Simulation summary

clean surface of InGaZnO4 in the amorphous phase, surface Ga atom (bonded to H and 3 O; 1.8 Å below the adsorbate-free surface's top heavy atom) beside reacted SiH4 (split into SiH3 (on O) and H (on Ga)), θ = 0.86 nm⁻² | PBEsol ΔSCF on r2SCAN+rVV10 geometries (remark: its lab check passed, but had no case like this; one small patch, and a learned potential made the glass; its calibration, in a metal, may not carry over; other products may be lower) | core-level Ga 2p3/2 binding energy (from the vacuum level of the adsorbate-free surface, calibrated to one measured line) 1122.81 eV